When monoclinic (P21/c) ZrO2 with Ba on 3.12% of the cation sites and compensating vacancies on 1.56% of the O sites (clamped to the polar phase's (001) plane at -1% biaxial strain, in its own lowest orientation, one quasi-random Zr31BaO63 cell) is calculated with r2SCAN+rVV10, the effective coordination number around Ba is 5.8, the d_mean(Ba), bond length is 2.552 Å, the effective coordination number around Zr is 6.6, the d_mean(Zr), bond length is 2.130 Å, the effective coordination number around O is 3.3 and the d_mean(O), bond length is 2.131 Å.
When polar orthorhombic HfO2 (space group 29) with cation-site Ba at 3.12% and compensating O vacancies on 1.56% of the O sublattice (in-plane lattice fixed to the polar phase's (001) plane at 0% biaxial strain, most stable orientation of this phase, one Hf31BaO63 special quasirandom structure) is calculated with r2SCAN+rVV10, the effective coordination number around Ba is 6.9, the d_mean(Ba), bond length is 2.589 Å, the effective coordination number around Hf is 6.7, the d_mean(Hf), bond length is 2.129 Å, the effective coordination number around O is 3.3 and the d_mean(O), bond length is 2.129 Å.
When polar orthorhombic ZrO2 (space group 29) with cation-site Ba at 6.25% and compensating O vacancies on 3.12% of the O sublattice ((111) film, in-plane biaxial strain +2%, a single quasi-random Zr30Ba2O62 configuration) is calculated with r2SCAN+rVV10 (remark: the polar phase is strongly distorted), the effective coordination number around Ba is 7.3, the d_mean(Ba), bond length is 2.644 Å, the effective coordination number around Zr is 6.4, the d_mean(Zr), bond length is 2.142 Å, the effective coordination number around O is 3.2 and the d_mean(O), bond length is 2.145 Å.